When lisitsynite (KBSi<sub>2</sub>O<sub>6</sub>) is calculated with DFT (r2SCAN), the electron effective mass is 0.52 electron masses. We ran DFT (r2SCAN) on PbSnF<sub>2</sub>Cl<sub>2</sub> (space group P4mm) and found that its electron effective mass is 0.45 electron masses.